First-principles data

| Formula | Symmetry | Method | Result |
|---|---|---|---|
| AuZnGe | F-43m, cubic | DFT-PBEsol | formation energy per atom -0.1 eV atom⁻¹ |
| Hf4SSeTe6 | Pm, monoclinic | TASK | calculated largest E_g near the Fermi energy 0.526 eV; calculated HOMO-LUMO energy gap ΔE_HL 0.526 eV |